Q: What does r²SCAN give for a neutral vacant Cu site (Va_Cu) in Ca3Ni6Cu2Al in C2/m (relative to the pure elements, supercell of 36 atoms)?
A: The defect formation energy is 1.13 eV.

Task: estimate the PBEsol result for a neutral vacant Se site (Va_Se) in BaIn2S2Se2 in Cccm (relative to the pure elements, supercell of 28 atoms).
Answer: defect formation energy 2.33 eV